DFT results

HSE06 hybrid DFT run on cubic indium(III) oxide, N_O center, total magnetic moment 1 μB for q = +2 and 0 μB for q = +1 (remark: one charge is never the lowest (negative U); such barriers missed their lab check, and real ones can be far lower) finished: classical e⁻ capture barrier (CCD curve crossing, q_initial = +2) = 0.01 eV, nonradiative electron capture barrier in the Marcus approximation, charge state +2 before capture = 0.01 eV